Q: What does ωB97X-D3(BJ) give for the entrance-channel complex of the gas-phase Nb(NH₂)Cl₄ + NH₃ → Nb(NH₂)₂Cl₃ + HCl protolysis (calculated as a singlet)?
A: The H–Cl distance (bond formed in the reaction) is 2.71 Å and the hydrogen-chlorine bond order from Mayer analysis for the bond that the reaction forms is 0.00.

Q: What does ωB97X-D3(BJ) give for the entrance-channel complex of the gas-phase MoOCl₃ + N₂H₄ → MoO(NH₂NH)Cl₂ + HCl protolysis (doublet spin state)?
A: The H–Cl distance (bond formed in the reaction) is 2.65 Å and the hydrogen-chlorine bond order from Mayer analysis for the bond that the reaction forms is 0.04.

Q: What does ωB97X-D3(BJ) give for the gas-phase silyl-transfer TS leading from the reactants Ti(CH₃)Cl₃ and SiH₂Cl₂ to the products Ti(SiHCl₂)(CH₃)Cl₂ and HCl (on the singlet potential energy surface)?
A: The length of the forming H–Cl bond is 1.41 Å and the H–Cl Mayer bond order (forming bond) is 0.59.